When Sr2Pt3O8 (space group R-3m, #166) is calculated with r2SCANh, the net moment is 0.00 μB per atom.
When Zn3SnSe5 (space group P21) is calculated with r2SCAN+rVV10, the net moment is 0.00 μB per atom.
We ran r2SCAN+U on ZrV2O6 (space group C2/m, #12) and found that its net moment is 0.00 μB per atom.
We ran r2SCAN+rVV10 on Mn2Au2Te (space group P4/nmm, #129) and found that its net moment is 0.74 μB per atom.
When ZrReN2 (space group Pnma, #62) is calculated with GGA-PBEsol, the net moment is 0.00 μB per atom.
We ran r²SCAN on SrMn2PtTe6 (space group P-3m1, #164) (remark: the magnetic order is undecided) and found that its net moment is 0.83 μB per atom.
We ran r2SCANh on magnesium thioaluminate (space group I-4, #82) and found that its net moment is 0.00 μB per atom.
When CdMn3S4 (space group P3m1, #156) is calculated with r2SCANh, the net moment is 0.00 μB per atom.